Computed values

Si substituting for Mo at the coincidence interface of tetragonal MoSi₂(110) with O-terminated α-quartz SiO₂(0001), antisite areal density 1/1.59 nm⁻², 9:7 coincidence-site supercell, twisted by 19°, with 4.4% and 4% strain on SiO₂ | PBEsol (remark: the same calculation in r2SCAN missed its lab check; an idealized interface, with no sites tried inside the SiO2; the partner has distorted; the conductor would break within itself first; the fracture surfaces are metastable; the bare oxygen-rich face may have a lower form) | ΔW_sep per antisite (Rice–Wang), antisite on the MoSi₂ fracture surface, negative if embrittling: -0.76 eV